Compound & Space group & System & Functional & Result & observed \\
\hline
cubic Nb$_{3}$Sn & - & Au$_{Nb}$ defect, 1 in 24 & r2SCAN & unit-cell parameter a 5.300 Å; average of the 14 shortest interatomic distances from the doping site 3.115 Å; ΔV$_{atom}$/V$_{atom}$ -0.258 % & - \\
AsMnO$_{6}$Sr & P312 & - & r2SCAN & unit-cell parameter a 4.896 Å; lattice parameter c 5.430 Å & - \\
Sr2SiO4 & Fddd & - & HSE06 & unit-cell parameter a 6.410 Å; cell parameter along the b axis 10.22 Å; lattice parameter c 12.93 Å; ρ$_{calc}$ 4.192 g/cm³; mean nearest-neighbour distance 1.881 Å; minimum nearest-neighbour distance 1.643 Å & Sr2SiO4 (phase not stated): density 4.506 g/cm³ \\
F$_{6}$MnNi & R$\bar{3}$ & - & r2SCAN & unit-cell parameter a 4.904 Å; lattice parameter c 13.15 Å & a = 4.91, c = 13.17 Å (LiSbF6 type) \\
Pt3Ge2Si2 & P-1 & - & r2SCAN & unit-cell parameter a 3.794 Å; cell parameter along the b axis 5.119 Å; lattice parameter c 6.419 Å & - \\
Au$_{3}$CuIn$_{2}$ & P4mm & - & r2SCAN & unit-cell parameter a 3.612 Å; lattice parameter c 8.439 Å & - \\
Cu$_{2}$GeHgS$_{2}$Se$_{2}$ & Fmm2 & In$_{Hg}$ defect, 1 in 4 & r2SCAN & unit-cell parameter a 8.024 Å; cell parameter along the b axis 8.025 Å; lattice parameter c 10.79 Å; average of the 4 shortest interatomic distances from the doping site 2.601 Å; ΔV$_{atom}$/V$_{atom}$ 0.862 % & - \\
YIrSi3 & I4mm & As substituting for Si (5-fold site), 1 in 15 & r2SCAN & unit-cell parameter a 4.194 Å; lattice parameter c 9.793 Å; average of the 5 shortest interatomic distances from the doping site 2.641 Å; ΔV$_{atom}$/V$_{atom}$ 1.078 % & - \\
AgAl$_{8}$Ti$_{2}$W & P4mm & Cd$_{Al}$ defect (next to 8 Al and 4 W), 1 in 16 & r2SCAN & unit-cell parameter a 4.041 Å; lattice parameter c 11.53 Å; average of the 12 shortest interatomic distances from the doping site 2.826 Å; ΔV$_{atom}$/V$_{atom}$ 1.216 % & - \\
Hf$_{3}$S$_{2}$Se$_{8}$Ta$_{2}$ & Cm & - & r2SCAN+D3(BJ) & unit-cell parameter a 22.40 Å; cell parameter along the b axis 3.607 Å; lattice parameter c 8.864 Å & - \\
TaRuCo & P63/mmc & - & PBEsol & unit-cell parameter a 4.210 Å; lattice parameter c 5.254 Å; ρ$_{calc}$ 14.04 g/cm³; mean nearest-neighbour distance 2.496 Å; minimum nearest-neighbour distance 2.431 Å & - \\
CsKPt2O4 & Pm & Sr substituting for Cs, 1 in 4 & r2SCAN & unit-cell parameter a 4.884 Å; cell parameter along the b axis 6.028 Å; lattice parameter c 6.259 Å; average of the 9 shortest interatomic distances from the doping site 2.800 Å; ΔV$_{atom}$/V$_{atom}$ -6.642 % & - \\
Cr$_{3}$Se$_{4}$ & P$\bar{1}$ & - & r2SCAN & unit-cell parameter a 3.664 Å; cell parameter along the b axis 6.342 Å; lattice parameter c 6.933 Å & - \\
Mg3N2 & Ia-3 & Ge substituting for Mg, 1 in 24 & HSE06 & unit-cell parameter a 9.950 Å; average of the 4 shortest interatomic distances from the doping site 2.223 Å; ΔV$_{atom}$/V$_{atom}$ 0.903 % & - \\
AlGa$_{3}$O$_{8}$Si & Cm & - & r2SCAN & unit-cell parameter a 12.13 Å; cell parameter along the b axis 2.913 Å; lattice parameter c 9.247 Å & - \\
C$_{4}$NbSiTi$_{2}$ & P3m1 & B$_{C}$ defect (next to 3 Si and 1 Ti), 1 in 16 & r2SCAN & unit-cell parameter a 3.305 Å; lattice parameter c 10.83 Å; average of the 4 shortest interatomic distances from the doping site 2.046 Å; ΔV$_{atom}$/V$_{atom}$ 1.282 % & - \\
Y2ZnSb4 & P-4m2 & - & r2SCAN & unit-cell parameter a 4.281 Å; lattice parameter c 10.09 Å & - \\
Ag2ZnCl4 & I-4 & Se substituting for Cl, 12.5% Se & r2SCAN & unit-cell parameter a 5.714 Å; ΔV$_{atom}$/V$_{atom}$ -0.762 % & - \\
CsCl-type CaHg & - & In$_{Hg}$ defect, 1 in 16 & r2SCAN & unit-cell parameter a 3.766 Å; average of the 8 shortest interatomic distances from the doping site 3.297 Å; ΔV$_{atom}$/V$_{atom}$ 0.512 % & - \\
Ba$_{2}$O$_{6}$SnTi & Fm$\bar{3}$m & Al$_{Sn}$ defect, 1 in 4 & PBEsol & unit-cell parameter a 8.058 Å; average of the 6 shortest interatomic distances from the doping site 2.006 Å; ΔV$_{atom}$/V$_{atom}$ -1.688 % & - \\
BaGaMg & P4/nmm & Si$_{Ga}$ defect, 1 in 8 & r2SCAN & unit-cell parameter a 4.755 Å; lattice parameter c 8.026 Å; average of the 4 shortest interatomic distances from the doping site 2.817 Å; ΔV$_{atom}$/V$_{atom}$ -0.967 % & - \\
Cr$_{3}$Mo$_{5}$N$_{8}$ & P3m1 & S$_{N}$ defect (site 7 of 8), 4.17% S & r2SCAN & unit-cell parameter a 2.826 Å; lattice parameter c 21.97 Å; average of the 6 shortest interatomic distances from the doping site 2.315 Å; ΔV$_{atom}$/V$_{atom}$ 2.181 % & - \\
CuO$_{4}$Se & C2/c & - & r2SCAN & unit-cell parameter a 7.897 Å; cell parameter along the b axis 5.689 Å; lattice parameter c 7.678 Å & - \\
Al$_{3}$Zn$_{3}$Zr$_{2}$ & Pmmm & Sc$_{Zr}$ defect, 1 in 8 & r2SCAN & unit-cell parameter a 4.051 Å; cell parameter along the b axis 4.076 Å; lattice parameter c 8.053 Å; average of the 12 shortest interatomic distances from the doping site 2.861 Å; ΔV$_{atom}$/V$_{atom}$ 0.022 % & - \\
SrNi2P2 & I4/mmm & - & r2SCAN & unit-cell parameter a 3.886 Å; lattice parameter c 11.13 Å; ρ$_{calc}$ 5.275 g/cm³; mean nearest-neighbour distance 2.429 Å; minimum nearest-neighbour distance 2.230 Å & - \\
Mg$_{11}$PtSr & C2/m & Ba$_{Sr}$ defect, 1 in 4 & r2SCAN & unit-cell parameter a 5.723 Å; cell parameter along the b axis 14.41 Å; lattice parameter c 7.788 Å; average of the 20 shortest interatomic distances from the doping site 3.761 Å; ΔV$_{atom}$/V$_{atom}$ 0.667 % & - \\
BaC$_{2}$CaO$_{6}$ & P2$_{1}$/m & Si$_{C}$ defect (site 2 of 2), 1 in 8 & HSE06 & unit-cell parameter a 6.645 Å; cell parameter along the b axis 5.384 Å; lattice parameter c 7.846 Å; ΔV$_{atom}$/V$_{atom}$ 0.108 % & - \\
rhombohedral perovskite LaNiO$_{3}$ & - & Ge$_{Ni}$ defect, 1 in 8 & r2SCAN & unit-cell parameter a 5.438 Å; lattice parameter c 13.13 Å; average of the 6 shortest interatomic distances from the doping site 1.896 Å; ΔV$_{atom}$/V$_{atom}$ 0.764 % & - \\
stannite Cu$_{2}$SiTe$_{4}$Zn & I$\bar{4}$2m & Pb$_{Cu}$ defect, 1 in 8 & r2SCAN & unit-cell parameter a 6.079 Å; lattice parameter c 12.11 Å; average of the 4 shortest interatomic distances from the doping site 3.025 Å; ΔV$_{atom}$/V$_{atom}$ 5.199 % & - \\
N$_{2}$WZr & P$\bar{6}$ & Hf$_{Zr}$ defect (3-fold site), 11.1% Hf & r2SCAN & unit-cell parameter a 5.269 Å; lattice parameter c 5.862 Å; average of the 3 shortest interatomic distances from the doping site 2.105 Å; ΔV$_{atom}$/V$_{atom}$ -0.182 % & - \\
O$_{8}$Ta$_{2}$Zn$_{3}$ & C2/c & Hg$_{Zn}$ defect (site 2 of 2), 1 in 6 & r2SCAN & unit-cell parameter a 8.994 Å; cell parameter along the b axis 8.481 Å; lattice parameter c 9.531 Å; average of the 4 shortest interatomic distances from the doping site 2.220 Å; ΔV$_{atom}$/V$_{atom}$ 2.723 % & - \\
BiGa$_{3}$ & P6$_{3}$/mmc & Sb$_{Bi}$ defect, 1 in 6 & PBEsol & unit-cell parameter a 6.349 Å; lattice parameter c 4.907 Å; average of the 12 shortest interatomic distances from the doping site 3.098 Å; ΔV$_{atom}$/V$_{atom}$ -1.956 % & - \\